## O vacancy near the interface of amorphous Al2O3 on single-layer WSe2, 2.5 Å from interface 2 in a-Al2O3, coordinated by 3 Al
r²SCAN+rVV10 results
remark: one site in one model; one charge is only metastable; the same calculation in HSE06 missed its lab check
Fermi level at the +1/0 charge-state crossover, relative to the monolayer WSe2 VBM: -0.19 eV